Calculated properties

Bi2O2Te (#139), +1.6% equibiaxial strain in (110) by DFT-PBEsol (remark: without LO-TO splitting) → highest zone-center phonon frequency 401 cm⁻¹
Al6AuSi2 (#189) by DFT-PBEsol → volume 17 Å³ per atom